Simulation summary

Within r2SCAN, Ba3CaFeRuO9 (P3m1) (remark: doubtful: two programs disagree under PBEsol) is found to have an energy of mixing from Ba3CaRu2O9 and Ba3CaFe2O9 in the P-3m1 structure of -34.65 meV/atom.